{"compound": "clean W(110) surface", "system": "N atom (in C12H30MoN4; bonded to 2 C and Mo) of reacted Mo(NtBu)2(NMe2)2 (split into C10H24MoN3 (on W) and C2H6N (on W)), coverage 0.67 × 10¹⁴ cm⁻²", "method": "r2SCAN ΔSCF on r2SCAN+rVV10 geometries", "remark": "not checked against measurements; other products may be lower", "core-level N 1s binding-energy shift (relative to N bonded to 2 C and Mo in gaseous Mo(NtBu)2(NMe2)2, after adding the adsorbate-free surface's work function) [eV]": -0.40, "initial-state part of the N 1s shift (relative to N bonded to 2 C and Mo in gaseous Mo(NtBu)2(NMe2)2, after adding the adsorbate-free surface's work function) [eV]": 1.59, "final-state (screening) part of the N 1s shift (relative to N bonded to 2 C and Mo in gaseous Mo(NtBu)2(NMe2)2, after adding the adsorbate-free surface's work function) [eV]": -1.99}